Simulation summary

With N12, we obtain for Nb6GaSn in #200 (on the lattice of Nb6GaGe) a D(E) averaged from about 0.2 eV below to about 0.2 eV above E_F of 1.426 states/eV per atom. With r²SCAN+rVV10, we obtain for W5RuNi2 in #115 a D(E) averaged from about 0.2 eV below to about 0.2 eV above E_F of 0.778 states/eV per atom. With HSE, we obtain for Y3NiAg2 in #123 a D(E) averaged from about 0.2 eV below to about 0.2 eV above E_F of 0.529 states/eV per atom. With GGA-PBEsol, we obtain for NbVRu3Ge2 in #160 a D(E) averaged from about 0.2 eV below to about 0.2 eV above E_F of 0.113 states/eV per atom. With r²SCAN, we obtain for Ta3Nb2C5 in #71 (+0.75% biaxial strain in the (010) plane) a D(E) averaged from about 0.2 eV below to about 0.2 eV above E_F of 0.327 states/eV per atom, a strain-induced change in total energy of 3.206 meV per atom and a ⟨σ_∥⟩ (tension positive) of 5.963 GPa. Calculations on NiCo2 in #227 with PBEsol+SOC yield a D(E) averaged from about 0.2 eV below to about 0.2 eV above E_F of 1.422 states/eV per atom, a maximum atom-resolved spin moment of 1.710 Bohr magnetons and a largest single-atom μ_orb (magnitude) of 0.066 Bohr magnetons. With HSE, we obtain for NbCoCu4 in #216 (+3% biaxial strain in the (001) plane, other dimensions held) (remark: doubtful: the average over energy may be far from the value at the Fermi level itself, and can even change the other way) a D(E) averaged from about 0.2 eV below to about 0.2 eV above E_F of 0.154 states/eV per atom. With vdW-DF-C09, we obtain for SrCuZnGe2 in I-4m2 a D(E) averaged from about 0.2 eV below to about 0.2 eV above E_F of 0.218 states/eV per atom, a Hill-averaged shear modulus G_H of 49.71 GPa, a Hill Young's modulus E_H of 121.7 GPa, a C11 of 148.1 GPa, a C12 of 28.85 GPa and a C13 of 43.42 GPa.